Simulation summary

a Si dangling bond (backed by two Si and one Ge) near the interface of nitrided SiO2 on Si0.75Ge0.25(110) strained to Si, 0.9 Å into the Si0.75Ge0.25 from interface 2, total charge 0, reaction: Si• + H2 → Si-H + H by HISS (remark: one path at one site in one model; the same calculation in HSE06 missed its lab check) -> ΔE_rxn (separated reactants → separated products) 1.03 eV
O₂Si-back-bonded Si dangling bond near the SiO2/Si(110) interface, 1.4 Å into the amorphous SiO2 from interface 1, total charge 0, reaction: Si• + HF → Si-F + H by r²SCAN+rVV10 (remark: one path at one site in one model; not checked against measurements) -> ΔE_rxn (separated reactants → separated products) -0.77 eV